At the r²SCAN level, HfMg6S8 [Fm-3m, #225] shows a bulk modulus B0 of 68 GPa.
According to r²SCAN, Ag4Al9Sr [I4/mcm, #140] has a bulk modulus B0 of 78 GPa.
According to r²SCAN, Pd4W [I4/m, #87] has a bulk modulus B0 of 231 GPa.
At the r²SCAN level, CsAlH4 [Pnma] shows a bulk modulus B0 of 10 GPa.
According to r²SCAN, Bi2CuZr6 [P-62m, #189] has a bulk modulus B0 of 110 GPa.
At the r²SCAN level, Mn2AuGa [P4/mmm] shows a bulk modulus B0 of 106 GPa.
At the r²SCAN level, SrTe2O5 [P21/c] shows a bulk modulus B0 of 25 GPa.
At the r²SCAN level, CaMg2Ni9 [R-3m] shows a bulk modulus B0 of 137 GPa.
At the r²SCAN level, LiTl [Pm-3m] shows a bulk modulus B0 of 32 GPa.
According to r²SCAN, GaPSc2 [Cmcm, #63] has a bulk modulus B0 of 88 GPa.
At the r²SCAN level, Be3(PO4)2·2H2O [C2/c, #15] shows a bulk modulus B0 of 56 GPa.
At the r²SCAN level, Y2Rh5B4 [Fmmm] shows a bulk modulus B0 of 200 GPa.